Calculated properties

We ran transition-state theory on rev-vdW-DF2//r2SCAN+rVV10 on the etch step (*Ge)SiBr3 + HCl(g) → *GeH + SiBr3Cl(g) (HCl breaking the last Si-Ge back bond) on H-Ge(111) surface with each top Ge atom singly terminated (1.25 nm² surface cell) (remark: r2SCAN+rVV10 missed its lab check on barriers) and found that its log10 of the rate of crossing the barrier in s⁻¹ (from the gas at 1 Torr, per free site, 25 °C) is -25.1, its log10 of the rate of crossing the barrier in s⁻¹ (from the gas at 1 Torr, per free site, 250 °C) is -13.1, its log10 of the rate of crossing the barrier in s⁻¹ (from the gas at 1 Torr, per free site, 600 °C) is -6.6, its log10 of the rate constant of crossing the barrier in s⁻¹ (from the adsorbed state, 25 °C) is -19.7 and its log10 of the rate constant of crossing the barrier in s⁻¹ (from the adsorbed state, 250 °C) is -6.6.
When the etch step (*O)2SiCl2 + HF(g) → (*O)SiCl2F + *OH (HF breaking the Si-O back bond; once the site has reacted with 1 HCl) on α-cristobalite SiO2(101) slab terminated with Cl at an areal density of 4.9 nm⁻² (1.63 nm² surface cell) is calculated with transition-state theory on rev-vdW-DF2//r2SCAN+rVV10 (remark: r2SCAN+rVV10 missed its lab check on barriers), the log10 of the rate of crossing the barrier in s⁻¹ (from the gas at 1 Torr, per free site, 25 °C) is -15.5, the log10 of the rate of crossing the barrier in s⁻¹ (from the gas at 1 Torr, per free site, 250 °C) is -8.0, the log10 of the rate of crossing the barrier in s⁻¹ (from the gas at 1 Torr, per free site, 600 °C) is -3.9, the log10 of the rate constant of crossing the barrier in s⁻¹ (from the adsorbed state, 25 °C) is -8.9 and the log10 of the rate constant of crossing the barrier in s⁻¹ (from the adsorbed state, 250 °C) is -0.3.
When the etch step (*Si)(*SiH)2SiBr + H2O(g) → (*Si)(*SiH)SiBr(OH) + *SiH2 (H2O breaking the Si-Si chain bond) on H-Si(110) surface with each top Si atom singly terminated (1.25 nm² surface cell) is calculated with transition-state theory on r2SCAN+rVV10 (remark: this method missed its lab check on barriers), the log10 of the rate of crossing the barrier in s⁻¹ (from the gas at 1 Torr, per free site, 25 °C) is -33.6, the log10 of the rate of crossing the barrier in s⁻¹ (from the gas at 1 Torr, per free site, 250 °C) is -18.2, the log10 of the rate of crossing the barrier in s⁻¹ (from the gas at 1 Torr, per free site, 600 °C) is -9.8, the log10 of the rate constant of crossing the barrier in s⁻¹ (from the adsorbed state, 25 °C) is -28.0 and the log10 of the rate constant of crossing the barrier in s⁻¹ (from the adsorbed state, 250 °C) is -11.7.
We ran transition-state theory on HSE06-D3(BJ)//r2SCAN+rVV10 with a ωB97M-V cluster correction on the etch step H(g) → H (on the site's neighbour Si), with the surface's Ge-Si parted (the first reaction of H• near the Ge-Si back bond of (*Si)2(*SiCl)GeCl) on Cl-terminated Si0.5Ge0.5(100)-(2×1) with one Cl per dimer atom (near the site: one Si that starts bonded to Si at 2.34, Ge at 2.39, Ge at 2.40 and Ge at 2.40 Å, 1.22 nm² cell) (remark: r2SCAN+rVV10 missed its lab check on barriers; another bond may react more easily; one random arrangement of the alloy; semilocal DFT tends to lower or remove radicals' barriers; the saddle may be that of another motion) and found that its log10 of the rate of crossing the barrier in s⁻¹ (from the gas at 1 Torr, per free site, 25 °C) is 4.4, its log10 of the rate of crossing the barrier in s⁻¹ (from the gas at 1 Torr, per free site, 250 °C) is 4.8 and its log10 of the rate of crossing the barrier in s⁻¹ (from the gas at 1 Torr, per free site, 600 °C) is 5.1.